{"formula": "α-cristobalite SiO2(101) with 4.9 single silanols per nm²", "case": "band of the bend of OH bonded to Si (mixed with the Si-O stretch of OH bonded to Si; motion of the slab's own bonds; the higher in wavenumber of 2 such; one mode per cell) at the reacting site before the step O-HfCl3* + glycol → O-HfCl2(OCH2CH2OH)* + HCl (earlier: HfCl4 binds at O-H and loses Cl as HCl), 1.6 nm² cell", "xc": "rev-vdW-DF2", "remark": "not checked against measurements", "IR intensity per cell with the field normal to the surface [km/mol]": 9.3}